Computed values

Ta4N5 in I4/m, Ni on Ta's site, rich limits set by the pure elements or spontaneous vacancies, ignoring other compounds
functional: r²SCAN
remark: not checked against measurements
defect formation energy of dissolved Ni, Ta-rich chemical potentials, bulk Ni reference: 3.01 eV
defect formation energy of dissolved Ni, N-rich chemical potentials, bulk Ni reference: 1.05 eV

fluorinated wurtzite ZnO(10-10), with 11.9 F per nm², F atom (in F6W; bonded to W, and to Zn of the surface; one of 3 alike) of reacted WF6 (split into F5W (on O and Zn) and F (on Zn)), coverage 0.75 per nm²
functional: r2SCAN on r2SCAN+rVV10 geometries
remark: the surface is metastable, as it has a lower form; other products may be lower
Bader charge on F in the ground state: -0.69 e
net Bader charge of the core-ionized fluorine atom, core-hole charge included: -0.01 e
core-hole-induced increase in the adsorbate's Bader electron count (overestimates CT): 0.22
range (max − min) of F 1s shifts over like atoms in the initial-state approximation: 0.51 eV

amorphous Ga-Zn-O with Ga:Zn = 1:1, O atom (neighbours Ga at 1.88 Å (which has 5 O), Zn at 1.91 Å (4 O), Zn at 1.98 Å (5 O), Zn at 2.34 Å (5 O)), quenched structure 4, no defects, broadening of 1 eV, energy axis shifted so the ZnO peak matches experiment
functional: r2SCAN with half a core hole
remark: not checked against measurements; a learned potential made the glass
cross section at the 1st of 3 maxima in the O K-edge NEXAFS spectrum: 1.10 Mb
O K-edge XAS peak cross-section (peak 2 of 3): 1.09 Mb
σ_peak (O K-edge XAS, peak 3 of 3): 0.73 Mb

ZrSiO4 in I41/amd, La on Zr's site next to a vacancy of O, charge +2, spin 1/2, about C1 symmetry, nucleus: O with 1 Si at 1.60 Å, 1 Zr at 2.15 Å and 1 La at 2.44 Å, 2.43 Å from the atom with the most spin
functional: r2SCAN on HSE06 geometries
remark: the defect's images may have set the spin's place
¹⁷O nuclear quadrupole coupling e²Qq/h: 3.45 MHz
N↑ − N↓ in the atom's Voronoi cell: 0.104 electrons

the aqueous cleavage of the Al-N bond of Al(OH)2(H2O)-NHAl(OH)2(H2O) (a cluster model of AlN) by HCl, 3 further explicit waters, etchant at 1 mol/L, its parts already together, direct path with no adduct
functional: ωB97M-V/SMD//B3LYP-D4
remark: this method missed its lab check; the metal has fewer neighbors than in many solids, so may react far more easily than its film; the metal may hold too few waters; ωB97M-V's barriers on metals are below measured ones; forms with a further bridge, which can be much lower, were left out
gas-phase electronic energy component of the Gibbs free energy of activation at 25 °C: 38.3 kJ/mol
continuum solvation contribution to the Gibbs energy of activation at 25 °C: 34.0 kJ/mol
vibrational zero-point term in the activation Gibbs energy at T = 25 °C: -9.8 kJ/mol
thermal enthalpy contribution to ΔG‡ at 25 °C: 0.2 kJ/mol
entropy correction (-TΔS) to the Gibbs activation energy at 25 °C: -0.7 kJ/mol

metal-insulator-metal stack of monoclinic (010) HfO2 with (001) TiN electrodes and an additional oxygen dose of 7.5 × 10¹⁴ atoms/cm², O atom (bonded to 2 Ti at 1.92 to 1.94 Å and 1 Hf at 2.10 Å; bonded to the added Ti; 2.0 Å into the monoclinic HfO2(010) from the electrode's outer plane) at Ti on Hf's site (2.9 Å into the monoclinic HfO2(010) from the electrode's outer plane) in a stack
functional: PBEsol ΔSCF on r2SCAN geometries
remark: atoms' shifts narrowly missed their lab check; one small model of the interface
XPS binding-energy shift of O 1s from the same atom's defect-free value: 0.05 eV
initial-state contribution to the O 1s core-level shift relative to the same atom without the defect: 0.25 eV
O 1s ΔBE, final-state part (with defect minus without, same atom): -0.20 eV

otherwise clean Ge(001)-2×1, reaction SiH2Cl* → SiHCl* + H* (decomposition of an adsorbed fragment; the group's H moves to a surface Ge atom that is bonded to its site, and its Si atom bonds to a surface Ge atom that is bonded to its site) at neighbouring atoms of two dimers in one row (Ge-SiH2Cl and Ge-Cl), 2.56 nm² cell
functional: transition-state theory on rev-vdW-DF2//r2SCAN+rVV10
remark: r2SCAN+rVV10 missed its lab check on barriers; a state with two lone dangling bonds may have a lower, spin-polarized form; the reference surface relaxed to a lower form
log10 of k in 1/s for the activated step at a temperature of 300 °C: 6.4
log10 of k in 1/s for the activated step at a temperature of 400 °C: 7.3
log10 of k in 1/s for the activated step at a temperature of 500 °C: 8.0

amorphous 2:3:1 indium-gallium-zinc oxide, O atom (bonded to 1 In, 1 Ga and 1 Zn at 1.84 to 2.08 Å), no defects, quench #4
functional: HSE06 on r2SCAN geometries
remark: such values missed their lab check; a learned potential made the glass
nuclear quadrupole coupling constant C_Q of ¹⁷O: 3.93 MHz